DFT results

| crystal | symmetry | case | functional | remark | segregation energy per Sc atom from the bulk to the relaxed fracture surface (negative for an embrittler) [eV] | relative change in relaxed work of separation with respect to the pure crystal [%] | ideal work of separation to form two relaxed surfaces [J/m^2] |
|---|---|---|---|---|---|---|---|
| CoSi2 (cobalt silicide) | Fm-3m | cleavage through a sheet of Sc on Co sites in the (111) plane, fluorite-type structure, 2.05 Sc per nm² or 1 per 4 primitive cells of the plane, neutral cell, cut between atomic planes 1.53 Å apart, with Si outermost on both sides | r²SCAN | not checked against measurements | -2.21 | -21.6 | 2.63 |